{"compound": "Ni2Ti13", "space_group": "P-1", "system": "(110) face, 8.3 Å film", "method": "GGA-PBEsol", "work function φ [eV]": 3.70}